crystal, space group, theory, V/N [A^3/atom]
Cs2BaNb2O7, Fmm2, r²SCAN, 16.8